Computed values

ZnLaAs2 (P4/nmm); r²SCAN; Zn–As nearest-neighbor distance 2.58 Å; minimum As–As interatomic distance 2.94 Å; La–As nearest-neighbor distance 3.05 Å
Gd6SeO12 (R-3); r²SCAN; calculated VBM–CBM gap 2.5 eV
Ti4MnN5 (I4/m); r²SCAN; logarithmic volume derivative of the magnetic moment 0.64; incompressibility K 264 GPa
Sr6GaSi2 (Immm); r²SCAN; magnetization M 0.2 μB per atom
PuURb2O6 (Fm-3m); r2SCAN+U; mean Rb Bader volume 22.3 Å3; mean U Bader volume 14.1 Å3; mean Pu Bader volume 16.2 Å3; mean O Bader volume 14.7 Å3
SnAg5Mg4 (P4/mmm); r²SCAN; Mg–Ag nearest-neighbor distance 2.85 Å; Ag–Sn nearest-neighbor distance 3.03 Å
VKBr3 (P6_3/mmc); r2SCAN+U+rVV10; average partial charge on potassium by Bader partitioning 0.89 e; average partial charge on vanadium by Bader partitioning 1.32 e; average partial charge on bromine by Bader partitioning -0.74 e
Ba3ZrIr2O9 (P63/mmc); r²SCAN; principal EFG component V_zz at the Zr site 1.71 ×10²¹ V/m²; EFG asymmetry parameter η at the Zr site 0.00; magnitude of e²qQ/h at the Zr site 7.28 MHz; highest NQR transition frequency for Zr 2.18 MHz
MoCuF6 (P-1); r2SCAN+U; calculated VBM–CBM gap 1.0 eV
AcPr2K3Se6 (C2/m); HSE (remark: 4f levels left out); calculated smallest valence-to-conduction band separation at the same k-point 3.15 eV; calculated E_g^SOC 2.70 eV; calculated lowest direct energy gap with spin–orbit effects 3.09 eV
C17H20O3 (P-1); r2SCAN+rVV10; convex hull distance ΔE_hull 153 meV/atom; E_coh 4.86 eV atom⁻¹; crystallographic density D_x 1.35 g/cm3
IrMo3Nb4 (Pmmm); r²SCAN; ρλ along the worst axis 11.3 ×10⁻¹⁶ Ω m²
ZnPt4La2As3 (P-4m2); r²SCAN; mean La Bader volume 21.1 Å3; mean Pt Bader volume 21.8 Å3; mean Zn Bader volume 13.1 Å3; mean As Bader volume 17.5 Å3
barium hexafluororhodate(IV) (BaRhF6) (R-3); r²SCAN; Curie point temperature 1.3 K; molecular-field ordering temperature 1.7 K; Weiss constant θ 1.7 K; energy width of the spin-wave spectrum 1.6 meV; spin-wave exchange stiffness D 4.3 meV Å²; A_ex 0.01 pJ/m
In2PdY5 (Pbam); r²SCAN; calculated VBM–CBM gap 0.0 eV
AgCu3 (P2_1/m); r²SCAN; reflectance at 450 nm 59 %; reflectance at 550 nm 69 %; reflectance at 633 nm 74 %; reflectance at 650 nm 77 %
SnMnRu2 (Fm-3m); r²SCAN; enthalpy of formation -0.2 eV atom⁻¹
Sn2Fr3Br7 (I4/mmm), 119Sn Mössbauer spectrum; r2SCAN+rVV10; Sn isomer shift relative to CaSnO3 or SnO2 4.05 mm/s; Sn quadrupole splitting 0.01 mm/s; principal EFG component V_zz at the Sn site -0.138 ×10²¹ V/m²; EFG asymmetry parameter η at the Sn site 0.00
BiSn2La5 (I4/mcm); r²SCAN; unscreened plasma frequency 1.58 eV; rms electron group velocity at E_F 2.31 ×10⁵ m/s; interconnect figure of merit ρλ 49.0 ×10⁻¹⁶ Ω m²; smallest principal plasma frequency 1.18 eV; ħω_p (max) 1.74 eV; best-axis ρλ 41.0 ×10⁻¹⁶ Ω m²
CrCaKO4 (P2_1/m); r2SCAN+U; enthalpy of formation -2.4 eV atom⁻¹
FeY (P6_3/mmc); r2SCAN+rVV10; Y 4d partial density of states at the Fermi level per eV per Y atom 0.59; Fe 3d partial density of states at the Fermi level per eV per Fe atom 0.73
Ag2GeTe3 (Cc); r2SCAN+rVV10; average electron effective mass 0.09 m₀
Bi2Ba4S (C2/m); r2SCAN shifted to the HSE06 gap + SOC; calculated excess of the optical onset over the energy gap 0.10 eV; direct absorption edge (α = 10 μm⁻¹) 1.22 eV; α_direct at λ = 589 nm 25 per μm; maximum theoretical PV efficiency for a 0.5-micrometer-thick absorber (direct absorption only) 12.4 %
ordered Hg0.75Zn0.25Se (I-42m); r2SCAN+rVV10; Hg 5d partial density of states at the Fermi level per eV per Hg atom 0.001; Zn 3d partial density of states at the Fermi level per eV per Zn atom 0.00; Se 4p partial density of states at the Fermi level per eV per Se atom 0.004
PdCu2Ag (Cmmm); r²SCAN; imaginary part of the interband dielectric function at 3 eV 8.4; imaginary part of the interband dielectric function at 5 eV 4.6
ScZr2NbO (P4/mmm); r²SCAN; dip position in the reflection spectrum 450 nm; reflectivity at the dip 52 %
vanadium tetrafluoride (VF4) (Pmna); r2SCAN+U+rVV10; C11 147 GPa; C12 -1.4 GPa; C13 58.6 GPa; C22 33.2 GPa; C23 -8.3 GPa; C33 78.8 GPa
barium squarate (BaC4O4) (I4/mcm); r²SCAN; average electron effective mass 4.30 m₀
Ni5SnS2 (I4/mmm); r2SCAN+rVV10; C11 161 GPa; C12 58.2 GPa; C13 38.2 GPa; C33 60.0 GPa; C44 23.1 GPa; C66 85.9 GPa
Pt6NiCo (P4/mmm); r²SCAN; density of states at the Fermi energy including spin-orbit interaction 1.12 per eV per atom; cohesive energy per atom with spin-orbit coupling (SOC) 5.11 eV atom⁻¹
β-MoB2 (R-3m); r²SCAN; C_abs/V of a small sphere in water (400–700 nm) 14 μm²/μm³; C_abs/V of a small sphere in water (700–1350 nm) 6.5 μm²/μm³
Tl3SeI (P63/mmc); HSE; calculated VBM–CBM gap 1.5 eV